Crystal  Space group  System  Theory  Remark  Result
TiSbSe4  C2/m  sheet, 2 layers  LDA  -  E_vac − E_F 5.65 eV
Sn3Ge3Se5Te  P3m1, #156  neutral germanium-on-tin antisite defect (Ge_Sn) (site 2 of 3), 36-atom supercell, referenced to the pure elements  HSE06  doubtful: it includes the strain energy of another functional's geometry  E_form 0.29 eV
AgSr5O6  C2/m, #12  -  PBEsol  -  softest optical mode frequency at q = 0 (negative if unstable) -33.39 cm^-1
Au3Rb2CsAs2  R-3m, #166  neutral cesium-on-rubidium antisite defect (Cs_Rb), 32-atom supercell, referenced to the pure elements  MACE-MPA-0 (machine-learned potential)  -  E_form 0.01 eV
Cu2HgSnTe4  I-42m  Mo substituting for Cu, 1 in 8  r2SCAN  -  unit-cell parameter a 6.279 Å; cell parameter along the c axis 12.52 Å; average distance from the dopant site to its 4 nearest neighbors 2.613 Å; relative change in volume per atom 1.852 %
CsRbTlBi  Imm2  (010) surface, 9.4 Å film  HISS  doubtful: it includes the strain energy of another functional's geometry  surface energy γ 0.20 J/m2
Ti3Au4Al  I4/mmm  (100) surface, 6.6 Å film  PBEsol  -  E_vac − E_F 4.26 eV
ScTe  P4/nmm  (110) surface, 5.6 Å film  r2SCAN  -  surface energy γ 0.31 J/m2
AlOsMoLi  F-43m, #216  (110) surface plane, 6.4 Å thick film  r2SCAN+SOC  -  surface energy γ 2.46 J/m2
BiNi2ZrSc4  Fmmm, #69  bismuth-site magnesium (Mg_Bi), 1 out of 4  LDA  doubtful: it includes the strain energy of another functional's geometry  substitutional energy 2.32 eV
ZrTiTe4  P2/m  Li substituting for Ti, 1 in 4  r2SCAN  -  electronic density of states near the Fermi level (within about 0.4 eV) 0.385 states/eV per atom
Mo5Ti2Ta  P42/mmc, #131  -  MACE-MPA-0 (machine-learned potential)  -  bulk modulus K 213 GPa